Computed values

formula; symmetry; theory; remark; E_f [eV per atom]
Sc3V3N8; P-6; DFT (LDA); doubtful: it includes the strain energy of another functional's geometry; -1.54